DFT results

InAu2Bi in Pm, at 4 GPa | MACE-MPA-0 (machine-learned potential) (remark: doubtful: it relaxed to a cell whose proportions differ from the given one's by over 8%) | average volume per atom 22 A^3/atom
Nb4Pt in Fmmm | DFT (PBEsol) | K0 203 GPa
LaCuN in P4_2/mmc | DFT (PBEsol) | K0 120 GPa
In4NSb3 in R3m | HSE06 hybrid DFT | E_form 0.2 eV/atom
Cu3Au-type Pt3Ni, +2.25% shear strain between [110] and [001] | r2SCAN+rVV10 | calculated energy band gap 0.0 eV
Hg2Zn2S3Te in P3m1 | MS0 | average volume per atom 25 A^3/atom
Ag3VTe4 in P-43m | DFT (PBEsol) (remark: doubtful) | me* 2.78 m_e
Ba2LiO3 in Immm | GAM | DOS within ~0.2 eV of EF 1.548 states/eV per atom
HfNb3CN3 in Pm-3m | DFT-LDA | Poisson's ratio νH in the Hill approximation 0.280 | aggregate compressional wave velocity VP 7.597 km s⁻¹ | shear sound speed (polycrystalline) 4.199 km s⁻¹ | elastic-constant Debye temperature TD 629.7 K
Sr2K2AsPO8 in Amm2 | r2SCAN meta-GGA | me* 0.51 m_e
Ti2SSeTe2 in R3m | DFT (PBEsol) (remark: doubtful: it includes the strain energy of another functional's geometry) | E_form -0.9 eV/atom
NaOsF6 in R-3m | r2SCAN+D3(BJ) | average volume per atom 13 A^3/atom
In2SeS in P3m1 | HSE06+D3 | average volume per atom 28 A^3/atom
Al3GaPAs3 in R3m | DFT (PBEsol) | ρ_calc 3.797 g cm⁻³ | mean distance to the closest neighbouring atom 2.420 Å | a 3.975 Å | cell parameter along the c axis 38.97 Å | average nearest-neighbor distance at the 4-coordinate Al site 2.439 Å
Mg2InGa in P4/mmm | SG4 | DOS within ~0.2 eV of EF 0.371 states/eV per atom
Hf4Ga3Si5 in Cm | r2SCAN meta-GGA | lowest zone-center optical phonon frequency (negative if imaginary) 88.09 cm-1
RhCu in P4/nmm | PET-OMAD-S (machine-learned potential) | c44 131.5 GPa | Poisson's ratio νH in the Hill approximation 0.287 | aggregate compressional wave velocity VP 5.654 km s⁻¹ | shear sound speed (polycrystalline) 3.089 km s⁻¹ | elastic-constant Debye temperature TD 441.3 K
Sc2InAl3N6 in P-3m1, +1.6% biaxial strain in the (0001) plane, other dimensions held | SCAN0 | calculated Eg^dir 4.367 eV | strain energy per atom 9.511 meV atom⁻¹ | direction-averaged in-plane stress σip (positive for tension) 9.817 GPa
Cu3VS2Te2 in Cmm2 | r2SCAN meta-GGA | a 7.799 Å | cell length b 8.202 Å | cell parameter along the c axis 5.619 Å | ρ_calc 5.182 g cm⁻³ | mean distance to the closest neighbouring atom 2.323 Å
TiCd2Sn in P4/mmm | LAK | DOS within ~0.2 eV of EF 0.462 states/eV per atom | mean Fermi velocity ⟨vF⟩ 4.742 10⁵ m/s
CaZrO3 in R-3c | MACE-MPA-0 (machine-learned potential) | c11 261.3 GPa | c12 153.3 GPa | c13 91.60 GPa | c33 205.7 GPa | c44 -0.33 GPa
Pb7Se6Te in R3m | r2SCAN meta-GGA | calculated Eg^dir 1.406 eV
TaV2Mo5 in I4/mmm | DFT (PBEsol) | K0 251 GPa
CdB2PbO6 in R-3 | HSE06 hybrid DFT | E_form -1.8 eV/atom